Computed values

At the r2SCAN level, Re₂TbSiC [#63] shows a cell volume per atom of 15.5 A^3/atom. At the HSE06 level, AuRbO [#139] shows a cell volume per atom of 24.7 A^3/atom. According to r²SCAN+rVV10, Sn₄In₂ScTh [#123] has a cell volume per atom of 24.8 A^3/atom. According to r2SCAN, Pd₃H₄ [#221] has a cell volume per atom of 8.7 A^3/atom.